{"compound": "cubic Cu5Lu", "system": "(100) surface, outermost layer a half layer of Cu, subsurface Lu", "method": "r²SCAN", "vacuum work function [eV]": 3.82}